DFT results

monoclinic HfO2, Al-for-Hf substitution neighboring a Sr-for-Hf substitution
functional: PBE0
remark: the host may rearrange around Al_Hf–Sr_Hf(0); the host may rearrange around Sr_Hf(0)
pairing energy for Al_Hf (q = 0) + Sr_Hf (q = 0) -> (Al_Hf–Sr_Hf) (q = 0) (positive = bound): 1.59 eV